Simulation summary

| crystal | case | method | remark | result |
|---|---|---|---|---|
| 6-layer MoS2 with stacking order AbA-CaC-AbA-BcB-AbA-BcB | site order: bottom to top, uppercase = anion | r2SCAN+rVV10 | not checked against measurements | proportion of the valence-band-edge state localised in layer 6 from the bottom 5 %; E_CBM(K) − E_vac (top side) -4.499 eV; proportion of the conduction-band-edge state localised in layer 1 from the bottom 0.00 %; proportion of the conduction-band-edge state localised in layer 2 from the bottom 100 %; proportion of the conduction-band-edge state localised in layer 3 from the bottom 0.00 %; proportion of the conduction-band-edge state localised in layer 4 from the bottom 0.00 % |
| 6-layer WS2 film with stacking AbA BcB AbA CaC AbA BcB, lettered from the bottom | site order: bottom to top, uppercase = anion | rev-vdW-DF2 with spin-orbit coupling | not checked against measurements | proportion of the valence-band-edge state localised in layer 6 from the bottom 2 %; conduction band minimum at 0.53 of the way along Γ–K relative to the top vacuum level -4.478 eV; proportion of the conduction-band-edge state localised in layer 1 from the bottom 3 %; proportion of the conduction-band-edge state localised in layer 2 from the bottom 8 %; proportion of the conduction-band-edge state localised in layer 3 from the bottom 23 %; proportion of the conduction-band-edge state localised in layer 4 from the bottom 42 % |